Formula	Space group	Theory	Result
Au5In4	C2/m	r2SCAN	interband ε2 (0.5 eV) 107; interband ε2 (0.75 eV) 82; interband ε2 (1 eV) 46; interband ε2 (1.25 eV) 29; interband ε2 (1.5 eV) 26; interband ε2 (2 eV) 18
NiPt5	P-62m	r2SCAN	interband ε2 (0.5 eV) 143; interband ε2 (0.75 eV) 78; interband ε2 (1 eV) 51; interband ε2 (1.25 eV) 37; interband ε2 (1.5 eV) 31; interband ε2 (2 eV) 20
Sr2LaPd2	P4/mbm	r2SCAN	interband ε2 (0.5 eV) 44; interband ε2 (0.75 eV) 34; interband ε2 (1 eV) 30; interband ε2 (1.25 eV) 25; interband ε2 (1.5 eV) 17; interband ε2 (2 eV) 15
YTeSe	Immm	r2SCAN+rVV10	interband ε2 (0.5 eV) 5.7; interband ε2 (0.75 eV) 2.9; interband ε2 (1 eV) 2.5; interband ε2 (1.25 eV) 2.1; interband ε2 (1.5 eV) 1.5; interband ε2 (2 eV) 1.1
LaZrNi2As2	P-3m1	r2SCAN	interband ε2 (0.5 eV) 23; interband ε2 (0.75 eV) 20; interband ε2 (1 eV) 17; interband ε2 (1.25 eV) 17; interband ε2 (1.5 eV) 13; interband ε2 (2 eV) 14
Rh3Sn	P6_3/mmc	r2SCAN	interband ε2 (3 eV) 18; interband ε2 (5 eV) 7.2
Ca2AgAl3	P6_3/mmc	r2SCAN	interband ε2 (3 eV) 11; interband ε2 (5 eV) 5.3
Ti5As3N	P6_3/mcm	r2SCAN	interband ε2 (3 eV) 14; interband ε2 (5 eV) 10